Simulation summary

## MgCdS2 in R3m, -0.75% biaxial strain in the (0001) plane
PBEsol results
volume: 23.5 Å³ per atom

## ordered CsTaTe0.5S0.5Se2 in P1, in the unit cell of Cs2V2TeSSe4
PBEsol results
minimum optical phonon frequency ω_min at the Γ point (imaginary modes negative): 39.15 1/cm